First-principles data

formula, symmetry, theory, result
VAlN2, #194, DFT (r2SCAN), bulk modulus B 311 GPa
(112)-oriented chalcopyrite beryllium silicon nitride surface, -, r2SCAN+rVV10, surface formation energy 3.6 J/m²
Ir4NiNb3, #139, BEEF-vdW, D_calc 14.91 g cm⁻³; E_compound − E_competing phases 89 meV/atom; density of states at the Fermi level 0.84 per eV per atom
W2Cs6O9, #87, DFT (r2SCAN), bulk modulus B 21 GPa
Hg8Cu16Si7PoTe32, #8, HSEsol, cell volume per atom 28 Å3/atom
AgReTe4, P21/c, r2SCAN+rVV10, D_calc 8.85 g cm⁻³; E_compound − E_competing phases 115 meV/atom; cohesive energy of the solid 3.54 eV atom⁻¹; density of states at the Fermi level 0.48 per eV per atom
Re2W3O16, #5, r2SCAN+U+rVV10, G-modulus 23 GPa; Young's modulus of elasticity 56 GPa
Bi2Na, #129, r2SCAN+rVV10, net spin moment 0.0 μB per atom